When the initial uptake of bis(tert-butylimido)bis(dimethylamido)molybdenum after the inhibitor butanal (100 Pa; a layer with a one-molecule gap in each cell wherever it stays) on bare TiN(100) vs. amorphous SiO2 (4.1 OH nm⁻²) (precursor pressure of 10 Pa) is calculated with transition-state theory on optB88-vdW//r²SCAN+rVV10 (no better than guessing on published processes) (remark: r2SCAN+rVV10 missed its lab check on sticking probabilities; first steps on ideal surfaces, not a film's selectivity; one patch of a glass that a learned potential made; the slab has a lower form; this approach missed its lab check on selectivity; uptake on SiO2 may be too high; uptake on TiN(100) is rough), the log10 of the uptake rate on TiN(100) over that on SiO2 at 150 °C is -26.5 and the log10 of the uptake rate on TiN(100) over that on SiO2 at 250 °C is -24.2.